Calculated properties

KAuCl3 (space group I4/mmm) by r2SCAN+rVV10 => density 4.13 g/cm³, energy above competing phases 37 meV/atom, cohesive energy 2.93 eV/atom
CsCoO2 (space group P4/nmm, tetragonal) by r2SCAN+U => density 5.32 g/cm³, energy above competing phases 67 meV/atom
Y2NbBe4S (space group R-3m, rhombohedral) by r²SCAN => density 4.48 g/cm³, energy above competing phases -3 meV/atom, cohesive energy 4.83 eV/atom, states at Fermi level 0.32 per eV per atom
RbOH·4H2O (space group Imm2) by r2SCAN+rVV10 => density 2.03 g/cm³, energy above competing phases 4 meV/atom, cohesive energy 3.58 eV/atom
ordered K0.5Na0.5Sn0.5Si0.5 (space group C2/c, monoclinic) by r²SCAN => density 2.60 g/cm³, energy above competing phases 66 meV/atom, cohesive energy 2.62 eV/atom
TbSb (space group Fm-3m) by GGA-PBE => density 7.74 g/cm³, energy above competing phases -220 meV/atom, states at Fermi level 0.14 per eV per atom
Cr2P (space group P-62m, hexagonal) by r²SCAN => density 5.66 g/cm³, energy above competing phases -24 meV/atom, cohesive energy 3.86 eV/atom, states at Fermi level 0.59 per eV per atom
RbNiZn4Sb2 (space group P4/mmm, tetragonal) by r2SCAN+rVV10 => density 5.91 g/cm³, energy above competing phases 181 meV/atom, cohesive energy 2.38 eV/atom, states at Fermi level 0.51 per eV per atom